DFT results

LDA run on orthorhombic CaZn in #62 finished: volume = 24.1 Å³/atom